Calculated properties

formula	space group	system	functional	remark	Cl 2p XPS chemical shift vs. Cl on the O site (q = +1) [eV]
alpha-Al2O3	R-3c	Cl on O's site next to Mg on Al's site, charge 0, atom: Cl with 3 Al at 2.12 to 2.24 Å, 1 Mg at 2.29 Å and 5 O at 2.70 to 2.71 Å, part of the defect	HSE06 ΔSCF on r2SCAN geometries	such values missed their lab check, which had only other elements	-0.67